According to PBEsol, cubic lanthanum aluminium oxide (applied [001]–[110] shear of +2.25%) has a minimum optical phonon frequency ω_min at the Γ point (imaginary modes negative) of 138.2 cm-1.
At the Stillinger-Weber (force field) level, ordered Hg0.5Zn0.5S in No. 156 shows a minimum optical phonon frequency ω_min at the Γ point (imaginary modes negative) of 74.44 cm-1.
According to Stillinger-Weber (force field), ordered HgS0.8Se0.2 in No. 8 has a minimum optical phonon frequency ω_min at the Γ point (imaginary modes negative) of 53.10 cm-1.
At the LDA level, SnZnTe2 in P-6m2 shows a minimum optical phonon frequency ω_min at the Γ point (imaginary modes negative) of -29.38 cm-1.